Compound  System  Theory  Remark  Result
silicon (Si)  complex formed by Sb on a lattice site and a C interstitial (Sb_Si–C_i), charge +2, spin 1/2, about Cs symmetry, nucleus: Si with 4 Si at 2.33 to 2.36 Å, 3.36 Å from the atom with the most spin, mean of 2 alike  PBEsol on HSE06 geometries  another electronic state than HSE06's; the isotropic part lacks core polarization  isotropic ²⁹Si hyperfine coupling a -6.36 MHz; axial ²⁹Si hyperfine coupling b (A∥ = a + 2b) -2.67 MHz
dissociation CH2N4 ⇌ CHN4⁻ + H⁺ in water  ligand, in any protonation state: tetrazolate  PBE0-D3(BJ)/SMD//B3LYP-D4 with no outer waters and a literature proton hydration energy  the same calculation in ωB97M-V/SMD missed its lab check; the method's mean absolute error on like measurements is 3.8 log units  pKa at 25 °C 8.8
CH3CO* + O* → CH2CO* + OH* on W(110)  -  harmonic transition-state theory on optB88-vdW//rev-vdW-DF2  the same calculation in rev-vdW-DF2 missed its lab check on barriers  log10 of the forward rate constant in s⁻¹ (200 °C, per site at unit coverages) -3.0; log10 of the forward rate constant in s⁻¹ (300 °C, per site at unit coverages) -0.3; log10 of the forward rate constant in s⁻¹ (400 °C, per site at unit coverages) 1.5; log10 of the backward rate constant in s⁻¹ (300 °C, per site at unit coverages) 9.4
TiHF2 + F⁺ + 2e⁻ channel in the electron ionization of gas-phase TiHF3  -  B2GP-PLYP-D3(BJ)//ωB97X-D3(BJ)  not checked against measurements  thermochemical threshold energy at 0 K 23.31 eV